Calculated properties

Task: estimate the PBEsol result for Si: the Si(001) surface with 2 Sn and 2 H added, structure dc2063.
Answer: energy from the start 0.41 eV